DFT results

1. monoclinic Ba$_2$Sr$_2$SnS$_5$ (Cm): PBEsol average volume per atom 28.4 Å³/atom
2. tetragonal Hf$_5$TaFe$_4$ (P4/mmm), (110)-oriented surface, t$_{film}$ = 6.6 Å: PBEsol+DMFT largest lasting magnetic moment of any d shell in the paramagnetic regime 0.635 μB, largest unscreened (instantaneous) d-shell local moment 1.827 μB, quasiparticle mass renormalization 1.443